{"compound": "Y8Rh3Pd21", "space_group": "P4/mmm", "method": "r2SCAN meta-GGA", "volume [Å³/atom]": 17.1}
{"compound": "Sc4NbC4I", "space_group": "R-3m", "method": "r2SCAN meta-GGA", "density [g/cm³]": 5.06, "energy above competing phases [meV/atom]": 67, "cohesive energy [eV/atom]": 6.16, "states at Fermi level [per eV per atom]": 0.15}
{"compound": "Cu(N2)(PF6)", "space_group": "P213", "method": "HSE06 hybrid DFT", "computed least direct gap [eV]": 5.79}
{"compound": "BaCN2", "space_group": "I4/mcm", "system": "(112) surface", "method": "r2SCAN meta-GGA", "ionization energy [eV]": 3.84}